First-principles data

According to r2SCAN ΔSCF on HSE06 geometries, a Si atom (bonded to 3 C at 1.89 to 1.97 Å and 1 Si at 2.59 Å; 1.9 Å from the defect's centre; 1.9 Å into the 4H-SiC from the interface) at a C vacancy (charge -2; 3.7 Å into the 4H-SiC from the interface) in a stack of SiO2/4H-SiC(1-100) interface (remark: atoms' shifts narrowly missed their lab check; one small model of the interface; the frozen core made Si's shifts 12% too large in test molecules) has a core-level Si 2p binding-energy shift (relative to the mean line inside the 4H-SiC without the defect) of -1.93 eV.
At the PBEsol ΔSCF on HSE06 geometries level, a Si atom (bonded to 3 O at 1.61 to 1.63 Å and 1 Si at 2.34 Å; 4.0 Å from the defect's centre; 0.6 Å into the amorphous SiO2 from the interface) at a Si dangling bond (backed by three O) (charge 0; spin moment 1 μB; 1.2 Å into the amorphous SiO2 from the interface) in a stack of Si(111) with an overlayer of SiO2 (model 2) (remark: atoms' shifts narrowly missed their lab check; one small model of the interface; the mean of any spin-split line; the frozen core made Si's shifts 12% too large in test molecules) shows a core-level Si 2p binding-energy shift (relative to the same atom without the defect) of 0.01 eV.